Simulation summary

r2SCAN+rVV10 run on wurtzite AlN with Ca on 8.33% of the cation sites and Si on 8.33% of the cation sites, (0001) film at -2% biaxial strain, one quasi-random Al40Ca4Si4N48 cell, single domain (remark: not checked against measurements) finished: elastic stiffness coefficient c11 (Voigt notation) = 388 GPa, elastic stiffness coefficient c12 (Voigt notation) = 157 GPa, elastic stiffness coefficient c13 (Voigt notation) = 115 GPa, elastic stiffness coefficient c33 (Voigt notation) = 382 GPa, elastic stiffness coefficient c44 (Voigt notation) = 94 GPa
DFT-LDA run on wurtzite AlN with Zn on 6.25% of the cation sites and W on 2.08% of the cation sites, stress-free, one quasi-random Al44Zn3WN48 cell, single domain (remark: not checked against measurements) finished: elastic stiffness coefficient c11 (Voigt notation) = 377 GPa, elastic stiffness coefficient c12 (Voigt notation) = 143 GPa, elastic stiffness coefficient c13 (Voigt notation) = 114 GPa, elastic stiffness coefficient c33 (Voigt notation) = 337 GPa, elastic stiffness coefficient c44 (Voigt notation) = 107 GPa
GGA-PBEsol run on wurtzite-type GaN with zinc substituted on 8.33% and hafnium on 8.33% of the cation sites, zero stress, one Ga40Zn4Hf4N48 special quasirandom structure (SQS), single-domain (remark: not checked against measurements) finished: elastic stiffness coefficient c11 (Voigt notation) = 312 GPa, elastic stiffness coefficient c12 (Voigt notation) = 131 GPa, elastic stiffness coefficient c13 (Voigt notation) = 104 GPa, elastic stiffness coefficient c33 (Voigt notation) = 318 GPa, elastic stiffness coefficient c44 (Voigt notation) = 80 GPa
r²SCAN run on w-GaN:Y with Y at 16.7% of cation sites, (0001) monodomain film, in-plane biaxial strain 0%, a single quasi-random Ga40Y8N48 configuration (remark: not checked against measurements) finished: elastic stiffness coefficient c11 (Voigt notation) = 286 GPa, elastic stiffness coefficient c12 (Voigt notation) = 130 GPa, elastic stiffness coefficient c13 (Voigt notation) = 111 GPa, elastic stiffness coefficient c33 (Voigt notation) = 281 GPa, elastic stiffness coefficient c44 (Voigt notation) = 77 GPa
r²SCAN run on polar Pca2₁ phase of HfO2 with 12.5 cat.% Y and compensating vacancies on 3.12% of O sites, at zero stress, single quasirandom Hf28Y4O62 supercell without domain walls, tensor axes: 1 long axis, 3 along P (P = 0 in fluorite) (remark: not checked against measurements) finished: elastic stiffness coefficient c11 (Voigt notation) = 338 GPa, elastic stiffness coefficient c22 (Voigt notation) = 383 GPa, elastic stiffness coefficient c33 (Voigt notation) = 389 GPa, elastic stiffness coefficient c23 (Voigt notation) = 131 GPa, elastic stiffness coefficient c13 (Voigt notation) = 109 GPa, elastic stiffness coefficient c12 (Voigt notation) = 141 GPa
HSE run on polar orthorhombic (Pca21) Hf0.5Zr0.5O2 with Lu on 12.5% of the cation sites and Nb on 12.5% of the cation sites, stress-free, one quasi-random Hf12Zr12Lu4Nb4O64 cell, single domain, axis 1 the long one and 3 along the polarization as counted from fluorite (remark: not checked against measurements) finished: elastic stiffness coefficient c11 (Voigt notation) = 298 GPa, elastic stiffness coefficient c22 (Voigt notation) = 382 GPa, elastic stiffness coefficient c33 (Voigt notation) = 378 GPa, elastic stiffness coefficient c23 (Voigt notation) = 119 GPa, elastic stiffness coefficient c13 (Voigt notation) = 79 GPa, elastic stiffness coefficient c12 (Voigt notation) = 108 GPa
r²SCAN run on AlN (wurtzite), Sc content 33.3% of all cation sites, Sc in alternate (0001) layers only, Al32Sc16N48 supercell, zero stress, monodomain finished: elastic stiffness coefficient c11 (Voigt notation) = 310 GPa, elastic stiffness coefficient c12 (Voigt notation) = 133 GPa, elastic stiffness coefficient c13 (Voigt notation) = 129 GPa, elastic stiffness coefficient c33 (Voigt notation) = 242 GPa, elastic stiffness coefficient c44 (Voigt notation) = 90 GPa
r²SCAN run on w-AlN:Sc with Sc at 50% of cation sites, (0001) monodomain film, in-plane biaxial strain -3%, a single quasi-random Al24Sc24N48 configuration (remark: not checked against measurements) finished: elastic stiffness coefficient c11 (Voigt notation) = 298 GPa, elastic stiffness coefficient c12 (Voigt notation) = 163 GPa, elastic stiffness coefficient c13 (Voigt notation) = 139 GPa, elastic stiffness coefficient c33 (Voigt notation) = 202 GPa, elastic stiffness coefficient c44 (Voigt notation) = 84 GPa
r²SCAN run on w-GaN:In with In at 4.17% of cation sites, zero stress, one Ga46In2N48 special quasirandom structure (SQS), single-domain (remark: not checked against measurements) finished: elastic stiffness coefficient c11 (Voigt notation) = 353 GPa, elastic stiffness coefficient c12 (Voigt notation) = 131 GPa, elastic stiffness coefficient c13 (Voigt notation) = 95 GPa, elastic stiffness coefficient c33 (Voigt notation) = 389 GPa, elastic stiffness coefficient c44 (Voigt notation) = 95 GPa
GGA-PBEsol run on w-Al0.75Sc0.25N:La with La at 8.33% of cation sites, (0001) monodomain film, in-plane biaxial strain -1%, a single quasi-random Al32Sc12La4N48 configuration (remark: not checked against measurements) finished: elastic stiffness coefficient c11 (Voigt notation) = 262 GPa, elastic stiffness coefficient c12 (Voigt notation) = 145 GPa, elastic stiffness coefficient c13 (Voigt notation) = 117 GPa, elastic stiffness coefficient c33 (Voigt notation) = 225 GPa, elastic stiffness coefficient c44 (Voigt notation) = 71 GPa
DFT-LDA run on polar Pca2₁ phase of ZrO2 with 6.25 cat.% Y and compensating vacancies on 1.56% of O sites, film orientation (001), biaxial strain -3%, alloy model: one Zr30Y2O63 SQS, domain state: single, tensor axes: 1 = long axis, 3 = P direction from the fluorite reference (remark: not checked against measurements) finished: elastic stiffness coefficient c11 (Voigt notation) = 445 GPa, elastic stiffness coefficient c22 (Voigt notation) = 380 GPa, elastic stiffness coefficient c33 (Voigt notation) = 426 GPa, elastic stiffness coefficient c23 (Voigt notation) = 161 GPa, elastic stiffness coefficient c13 (Voigt notation) = 163 GPa, elastic stiffness coefficient c12 (Voigt notation) = 232 GPa
DFT-LDA run on polar orthorhombic (Pca21) HfO2 with Er on 6.25% of the cation sites and compensating vacancies on 1.56% of the O sites, (111) film at -2% biaxial strain, one quasi-random Hf30Er2O63 cell, single domain, axis 1 the long one and 3 along the polarization as counted from fluorite (remark: not checked against measurements) finished: elastic stiffness coefficient c11 (Voigt notation) = 445 GPa, elastic stiffness coefficient c22 (Voigt notation) = 414 GPa, elastic stiffness coefficient c33 (Voigt notation) = 398 GPa, elastic stiffness coefficient c23 (Voigt notation) = 148 GPa, elastic stiffness coefficient c13 (Voigt notation) = 159 GPa, elastic stiffness coefficient c12 (Voigt notation) = 196 GPa
r²SCAN run on polar Pca2₁ phase of HfO2 with 3.12 cat.% Be and compensating vacancies on 1.56% of O sites, at zero stress, single quasirandom Hf31BeO63 supercell without domain walls, tensor axes: 1 long axis, 3 along P (P = 0 in fluorite) (remark: not checked against measurements) finished: elastic stiffness coefficient c11 (Voigt notation) = 354 GPa, elastic stiffness coefficient c22 (Voigt notation) = 388 GPa, elastic stiffness coefficient c33 (Voigt notation) = 379 GPa, elastic stiffness coefficient c23 (Voigt notation) = 122 GPa, elastic stiffness coefficient c13 (Voigt notation) = 103 GPa, elastic stiffness coefficient c12 (Voigt notation) = 137 GPa
GGA-PBEsol run on polar orthorhombic (Pca21) Hf0.5Zr0.5O2 with Sb on 6.25% of the cation sites and compensating vacancies on 1.56% of the O sites, stress-free, one quasi-random Hf15Zr15Sb2O63 cell, single domain, axis 1 the long one and 3 along the polarization as counted from fluorite (remark: not checked against measurements) finished: elastic stiffness coefficient c11 (Voigt notation) = 348 GPa, elastic stiffness coefficient c22 (Voigt notation) = 351 GPa, elastic stiffness coefficient c33 (Voigt notation) = 347 GPa, elastic stiffness coefficient c23 (Voigt notation) = 117 GPa, elastic stiffness coefficient c13 (Voigt notation) = 109 GPa, elastic stiffness coefficient c12 (Voigt notation) = 139 GPa
HSE run on wurtzite GaN with Ca on 4.17% of the cation sites and Si on 4.17% of the cation sites, stress-free, one quasi-random Ga44Ca2Si2N48 cell, single domain (remark: not checked against measurements) finished: elastic stiffness coefficient c11 (Voigt notation) = 347 GPa, elastic stiffness coefficient c12 (Voigt notation) = 130 GPa, elastic stiffness coefficient c13 (Voigt notation) = 101 GPa, elastic stiffness coefficient c33 (Voigt notation) = 375 GPa, elastic stiffness coefficient c44 (Voigt notation) = 95 GPa
r²SCAN run on GaN (wurtzite), Sc content 16.7% of all cation sites, Sc in alternate (0001) layers only, Ga40Sc8N48 supercell, zero stress, monodomain (remark: not checked against measurements) finished: elastic stiffness coefficient c11 (Voigt notation) = 318 GPa, elastic stiffness coefficient c12 (Voigt notation) = 132 GPa, elastic stiffness coefficient c13 (Voigt notation) = 110 GPa, elastic stiffness coefficient c33 (Voigt notation) = 320 GPa, elastic stiffness coefficient c44 (Voigt notation) = 82 GPa